Computed values

Formula; Symmetry; System; Functional; Bulk modulus [GPa]
hexagonal CaIn₂Bi₂; No. 194; -; r2SCAN meta-GGA; 36
hexagonal TlYbS₂; No. 194; -; HSE06 hybrid DFT; 50
rhombohedral InSbSe₂; No. 166; -; PET-OMat-S (machine-learned potential); 44
tetragonal Hf₂Pd₂GaBi; No. 115; -; GGA-PBEsol; 132
tetragonal Ni₁₂AlBi₃; No. 123; -; r2SCAN meta-GGA; 167
orthorhombic Ti₃Pb; No. 63; -; PET-OMat-S (machine-learned potential); 103
NbSn2S6; C2/m; on the lattice of VSn2S6; r2SCAN+D3(BJ); 44
trigonal Ca₃Al₃Ge₂NbO₁₄; No. 150; -; GGA-PBEsol; 107
tetragonal Hf₄MoCN₄; No. 107; -; MACE-MPA-0 (machine-learned potential); 294
cubic PdAl₂; No. 225; -; PET-OMat-S (machine-learned potential); 108
rhombohedral Ca₂BiI; No. 166; -; MACE-MPA-0 (machine-learned potential); 23
NbTiN; P4/nmm; -; HSE06 hybrid DFT; 226